Computed values

PET-OMat-S (machine-learned potential) predicts that TiPd2Sn (I4/mmm) has a min. optical phonon freq. at Γ (imag. as negative) of 94.24 cm⁻¹. vdW-DF2 predicts that a (11-20) film of SrIrNiZn (about 8 Å thick, with Co for the outermost Ir) has a DOS near EF (about ±0.2 eV) of 0.908 states/eV per atom, a spin polarization around the Fermi energy of -28.75 % and a max. atomic spin moment ms of 1.502 Bohr magnetons.